We ran PBE0-D3(BJ)/SMD//B3LYP-D4 on the aqueous cleavage of the Sn-O bond of Sn(CH3)(OH)2-OSn(OH)2CH3 (a cluster model of a tin-oxo resist) by HF with H3O⁺ (3 further explicit waters, etchant at 1 mol/L, its parts already together, a path on which the metal first binds the new group) (remark: this method missed its lab check; the change with temperature is unreliable; the metal has fewer neighbors than in many solids, so may react far more easily than its film; the metal may hold too few waters; ωB97M-V's barriers on metals are below measured ones; forms with a further bridge, which can be much lower, were left out) and found that its log10 k (Eyring, per bond, k in s⁻¹, 80 °C, 1 M preassociated etchant) is 7.5. We ran PBEsol with a finer k-mesh on r2SCAN+rVV10 geometries on a tetragonal P4mm PbZr0.5Ti0.5O3(001) ferroelectric capacitor with Rh(001) electrodes under short-circuit boundary conditions (16 cation planes thick, ending in (Zr,Ti)O2 below and PbO above, ordered alloy, fcc Rh strained to fit the film, single domain, polarized toward the top interface) (remark: the same calculation in HSE06 missed its lab check; the electrode is strained by up to 6.0%) and found that its electron injection barrier at the electrode from which the polarization points away is 1.25 eV, its E_C − E_F at the interface that the polarisation points towards is 1.05 eV, its hole Schottky barrier height with polarization pointing away from the interface is 1.14 eV and its hole SBH at the interface on the head side of the polarization vector is 1.35 eV. When the (10-10) surface of InP in P63mc (wurtzite structure, 18.0 Å slab, relaxed in the 1×1 cell, cut between atomic planes 2.41 Å apart, with In and P outermost on both sides, for the In atom 0.76 Å below the outermost atom) is calculated with r²SCAN, the atomic displacement along the outward surface normal from the bulk-truncated position is -0.52 Å, the displacement parallel to the surface from the ideal bulk site is 0.39 Å, the net Bader charge is 0.86 e and the d_min(In-P) is 2.446 Å. When Ge on Si's site next to Ti on Si's site in 4H-SiC in P63mc (on the hexagonal site of Si and the quasi-cubic site of Si, net spin 0 μB at charge 0 and 1 μB at charge -1) is calculated with HSE (remark: the pair isn't bound at some charges), the mass-weighted structural difference ΔQ = (Σ m_i ΔR_i²)^½ between charge states 0 and -1 is 0.89 amu^½ Å and the largest atomic displacement between the 0 and -1 charge states is 0.09 Å. We ran r2SCAN+rVV10//rev-vdW-DF2 on the reaction HCHO* → CH2* + O* on Rh(111) precovered with 2.5 Me-amd per nm² (1.57 nm² cell, Me-amd: N,N'-dimethylacetamidinate) (remark: the same calculation in rev-vdW-DF2 missed its lab check on clean surfaces' barriers; the slab's lower magnetic state isn't used; the clean surface's cell may differ in width) and found that its difference in gas-referenced transition-state energy between the covered and clean surfaces (covered − clean) is -0.02 eV. When the (Ge_Si–Cu_i) defect complex in α-quartz silica (charge +2, spin 1/2, about C1 symmetry, nucleus: Cu with 4 O at 1.88 to 2.24 Å, part of the defect and with the most spin) is calculated with HSE, the local spin population from Voronoi analysis is 0.782 electrons, the s-projected spin magnetization within the atom's PAW sphere is 0.024 electrons, the local p-channel spin population (PAW-sphere projection) is -0.001 electrons and the integrated d spin density inside the atomic PAW sphere is 0.761 electrons. When a ferroelectric o-phase (Pca21) Hf0.5Zr0.5O2 (001) layer between two grounded O-terminated IrO2 (100) contacts (8 cation planes thick, ordered alloy, rutile IrO2 strained to fit the film, abrupt single-domain model, polarization counted from cubic fluorite, with 1 O added for each outermost cation at its top interface, polarized away from the top interface, planes counted from the interface that the polarization points away from) is calculated with r2SCAN+rVV10 (remark: not checked against measurements; the film became distorted at an interface), the out-of-plane polar shift between the cation and anion sublattices at cation layer 7 is 0.16 Å. When the SiBr4 adsorbate on the silicon-terminated (110) face of Mo3Si already covered by 11.8 additional silicon atoms per square nanometer (1.35 nm² cell) is calculated with r2SCAN+rVV10//rev-vdW-DF2 (remark: the same calculation in rev-vdW-DF2 missed its lab check on clean surfaces; it binds differently on the clean surface), the ΔΔE_ads vs. clean surface (positive = weaker binding) is 0.09 eV. We ran LAK ΔSCF on r2SCAN geometries on an O atom (neighbours Ga at 1.84 Å (which has 4 O), Ga at 1.86 Å (4 O), Zn at 2.01 Å (4 O); 2.18 Å from the defect) at an O vacancy (charge +2; the missing O was bonded to 2 Ga and 1 Zn; nearest metals Ga at 2.0 Å, Ga at 2.3 Å, Ga at 2.6 Å, Zn at 2.7 Å and In at 3.4 Å) in In-Ga-Zn oxide (amorphous, 1:4:1 metal atomic ratio) (remark: not checked against measurements; a learned potential made the glass; includes a lasting rearrangement of the glass; without the cell's charged background, about 0.2 eV higher per unit of positive charge) and found that its O 1s XPS binding energy shift vs. the mean over O atoms in the defect-free film is 0.40 eV. We ran LAK on r2SCAN geometries on an O atom (bonded to 3 In at 2.04 to 2.11 Å) in In-Ga-Zn oxide (amorphous, 10:1:1 metal atomic ratio) (defect-free, quenched sample 5) (remark: such values missed their lab check; a learned potential made the glass) and found that its ¹⁷O NMR quadrupolar coupling parameter C_Q is -3.41 MHz. When the aqueous cleavage of the Si-O bond of Si(OH)3-OB(OH)3⁻ (a cluster model of borosilicate glass) by two HF (3 further explicit waters, etchant at 1 mol/L, its parts already together, an alternative to the lowest path found, associative path) is calculated with LC-ωPBE-D3(BJ)/SMD//B3LYP-D4 (remark: this method missed its lab check), the maximum Gibbs energy rise from the reactants or any minimum to a later transition state at 25 °C is 63.6 kJ mol⁻¹. We ran HSE on the (Al_Hf–F_O) defect complex in o-hafnium oxide in Pca2_1, orthorhombic (charge -1, spin 1/2, on the O site with 3 Hf at a mean 2.10 Å, about C1 symmetry, nucleus: Hf with 7 O at 2.04 to 2.27 Å, 5.94 Å from the atom with the most spin) (remark: hardly checked against measurements for such a metal; this charge is never the stable one; the electron may be partly the host's own; the orbital term is left out, and may be large; the isotropic part lacks core polarization) and found that its Hf-177 isotropic HFCC is 13.8 MHz and its ¹⁷⁷Hf dipolar HFC A_dip (A∥ = A_iso + 2A_dip) is 0.38 MHz. We ran ωB97M-V/SMD//B3LYP-D4 on the aqueous-phase reaction of HF plus HCl with the low-k SiCOH model cluster Si(OSiH3)(CH3)2–OSiH3 that breaks the Si–O bond (3 further explicit waters, etchant at 1 mol/L, its parts already together, associative path) (remark: this method missed its lab check; the change with temperature is unreliable) and found that its maximum Gibbs energy rise from the reactants or any minimum to a later transition state at 80 °C is 87.1 kJ mol⁻¹ and its log10 k (Eyring, per bond, k in s⁻¹, 80 °C, 1 M preassociated etchant) is 0.0. We ran HSE06 on r2SCAN+rVV10 geometries on polar orthorhombic (Pca21) HfO2 with Mg on 3.12% of the cation sites, compensating vacancies on 1.56% of the O sites and uncompensated vacancies on 1.56% of the O sites (stress-free, one quasi-random Hf31MgO62 cell, lowest unconstrained path found for polarization reversal in 32 formula units) (remark: not checked against measurements; may be too high; a path that begins at a vacancy wasn't tried) and found that its energy barrier to polarisation reversal, ΔE_b is 65.5 meV per formula unit. When a Ga atom (bonded to 5 O; 2.94 Å from the defect) at an O vacancy with one H 2.3 Å away (charge -1; as H on metal; the missing O was bonded to 2 In and 1 Zn; the metals nearest to the vacant site are In at 1.6 Å, In at 1.8 Å, Zn at 2.3 Å, Zn at 2.8 Å and Zn at 3.3 Å) in In-Ga-Zn oxide (amorphous, 2:1:2 metal atomic ratio) is calculated with r²SCAN (remark: such values missed their lab check; a learned potential made the glass; metals trap two of the electrons, and in HSE06 such forms are almost never as stable as charge +1), the C_Q(⁷¹Ga) is -20.2 MHz and the quadrupole asymmetry parameter η is 0.55. We ran harmonic transition-state theory on RPBE//rev-vdW-DF2 on the reaction MoO2Br2* → MoO2Br* + Br* on Si-terminated tetragonal MoSi2(112) precovered with 5.6 I per nm² (1.24 nm² cell) (remark: the surface itself rearranges; the layer rearranges into a higher form than its reference, and a lower one may exist; the search may have missed a lower arrangement of the layer; may be too fast, as any rise to the separated fragments isn't counted) and found that its log10 of the probability of reaction per impinging gas molecule at 300 °C, provided the layer does not block it is -21.8. When Hf on W's site at the ⟨100⟩ edge dislocation in W in Im-3m (Burgers vector ⟨100⟩, line along ⟨011⟩, glide plane (011), one defect per 8.9 Å of line) is calculated with GGA-PBEsol (remark: the same calculation in r2SCAN missed its lab check), the defect–dislocation interaction energy, with attraction counted as positive is 1.14 eV. When the Cd_Zr defect in m-zirconia (charge -1, spin 1/2, about C1 symmetry, nucleus: O with 3 Zr at 2.14 to 2.24 Å and 1 Cd at 2.34 Å, 2.68 Å from the atom with the most spin) is calculated with HSE (remark: this charge is never the stable one), the ¹⁷O Fermi contact term is -4.80 MHz, the anisotropic part b of the ¹⁷O hyperfine interaction (A∥ = a_iso + 2b) is -5.53 MHz, the ¹⁷O quadrupole coupling constant is -0.85 MHz, the η is 0.39, the local spin population from Voronoi analysis is 0.030 electrons and the s-projected spin magnetization within the atom's PAW sphere is 0.001 electrons. We ran transition-state theory on RPBE with PBEsol's prefactor on an isolated Mg adatom at the A-type step (square microfacet) of Ti(0001) (remark: the same calculation in r2SCAN+rVV10 missed its lab check on barriers; only a scale, as the barrier is under 3 kT) and found that its jump rate per path parallel to the step at its foot, 400 °C is 2.8e+11 s⁻¹. When grain-boundary diffusion of P along the (11-21)[1-100] symmetric tilt boundary of hcp Ru is calculated with r²SCAN (remark: this method missed its lab check), the E_m of the P–vacancy complex on Ru sites, ∥ [1-100] is 1.50 eV, the E_m of the P–vacancy complex on Ru sites, ∥ [11-2-6] is 1.58 eV, the P interstitial(cy) migration barrier along [1-100] is 1.01 eV and the P interstitial(cy) migration barrier along [11-2-6] is 1.11 eV. When a metal-ferroelectric-metal stack of (111)-oriented Pca2_1 Hf0.5Zr0.5O2 and Rh(111) electrodes at zero bias (6 cation planes thick, ordered alloy, fcc Rh strained to fit the film, abrupt single-domain model, polarization counted from cubic fluorite, with 1/2 N added for each outermost cation at its top interface, polarized away from the top interface) is calculated with PBEsol on r2SCAN+rVV10 geometries (remark: not checked against measurements), the top-interface n-type SBH change from its stoichiometric value is 0.55 eV. When a C atom (bonded to O and Co, and to N of the surface) of intact adsorbed CoCp(CO)2 on bare GaN(10-10) (coverage 1.01 per nm²) is calculated with HSE06 ΔSCF on r2SCAN+rVV10 geometries (remark: not checked against measurements; less sure, as electrons probably drifted into a level that the hole pulls down), the core-level C 1s binding-energy shift (relative to C bonded to O and Co in gaseous CoCp(CO)2) is -1.08 eV. When gaseous Sn(CH3CH(CH3)O)Cl3 is calculated with ωB97X-D3(BJ), the electric dipole moment is 2.36 D. When intermediate IM2 in the Ga-O bond-breaking reaction of HF2⁻(aq) with the Ga2O3 model cluster GaCl2(H2O)-OGa(OH)2(H2O) (3 further explicit waters, etchant at 1 mol/L, a path on which the metal first binds the new group; at this point: with the bond whole and a new group other than water on the metal) is calculated with ωB97M-V/SMD//B3LYP-D4, the Ga-O Wiberg bond order (bond to the leaving group) is 0.37, the net atomic charge of the gallium centre from intrinsic atomic orbitals is 1.07 e and the charge of the departing O atom in the intrinsic atomic orbital basis is -0.82 e.